crystal & space group & system & theory & result \\
\hline
AgLa$_2$As$_2$S & C2/m, monoclinic & - & SevenNet-0 (machine-learned potential) & formation energy -1.24 eV per atom \\
Sr$_2$TeH$_2$ & C2/m, monoclinic & - & r2SCAN meta-GGA & hole mass (harmonic mean over directions) 0.640 m_e \\
Rh$_3$Cr & Pm$\bar{3}$m, cubic & (311) facet, 4.5 Å thick & PET-OMat-S (machine-learned potential) & surface energy 2.43 J/m² \\
ZnHgC$_4$N$_4$Se$_4$ & P1, triclinic & neutral nitrogen vacancy ($\mathrm{V_{N}}$), 28-atom simulation cell, with respect to the elemental phases & HSE06 hybrid DFT & formation energy 3.07 eV \\